Calculated properties

* Sc2Se3 (scandium(III) selenide) (Fddd), Dy at the Sc position, 16g (0.12, 0.12, 0.38), in the defect's most favourable growth limit: r²SCAN with HSE06 band edges formation energy E_f of the defect with charge 0 for a Fermi level at the top of the valence band 0.16 eV